DFT results

| compound | symmetry | functional | result | experimental value |
|---|---|---|---|---|
| Ca4VF10 | No. 12 | r2SCAN+U | electron effective mass 6.30 m_0 | - |
| Rb2ZnSnTe4 | No. 121 | HSE06 | calculated bandgap 1.44 eV | - |
| alpha-Ti2Be17 | - | r2SCAN | modulus of elasticity in shear 157 GPa; elastic modulus (E) 337 GPa; Poisson coefficient 0.07; crystallographic density Dx 2.48 g/cc; modulus of hydrostatic compression 131 GPa; universal anisotropy index A^U 0.01 | density 2.46 g/cm³ (rhombohedral, X-ray density) |
| C26H19N3O6 | C2 | r2SCAN+rVV10 | B/G 3.05; longitudinal sound velocity vL 3.64 km/s; transverse speed of sound 1.74 km/s; vm 1.95 km/s; Debye temperature θD 271 K; minimum phonon thermal conductivity 0.86 W/mK | - |
| Rb2MgU2S6 | No. 12 | r2SCAN+rVV10 | electron occupation of the 4p subshell per rubidium atom 6.0; centre of gravity of the occupied Rb 4p states with respect to the Fermi energy -11.80 eV; electron occupation of the 6d subshell per uranium atom 2.4; electron occupation of the 5f subshell per uranium atom 2.9; centre of gravity of the occupied U 5f states with respect to the Fermi energy -1.22 eV; electron occupation of the 3p subshell per sulfur atom 4.7 | - |
| NiPt4Al | Cmmm | r2SCAN | mean atoms-in-molecules (AIM) charge on Ni 0.34 e; mean atoms-in-molecules (AIM) charge on Pt -0.65 e; mean atoms-in-molecules (AIM) charge on Al 2.25 e | - |
| ordered Hf0.75Zr0.25Pd3 | No. 123 | r2SCAN | mean atoms-in-molecules (AIM) charge on Hf 1.85 e; mean atoms-in-molecules (AIM) charge on Zr 1.81 e; mean atoms-in-molecules (AIM) charge on Pd -0.61 e | - |
| SrHgNpI6 | P312 | r2SCAN+rVV10 shifted to the HSE06 gap | calculated onset–gap separation (E_onset − E_gap) 0.14 eV; direct absorption onset at α = 10 μm⁻¹ 0.84 eV; optical absorption coefficient for vertical transitions at a wavelength of 589 nm 2.5 per μm; ideal solar conversion efficiency of a 0.5 micron thick PV cell without phonon-assisted absorption 10.8 % | - |